First-principles data

## bare Cu(111) surface, ordered monolayer of the carboxylic acid C7H6O2 (R-COOH → RCOO* + ½ H2, R = phenyl)
BEEF-vdW on rev-vdW-DF2 geometries results
remark: this kind of calculation missed its lab check
grafting density giving the lowest per-molecule energy (of 3.64, 4.55 and 5.21): 4.55 molecules/nm²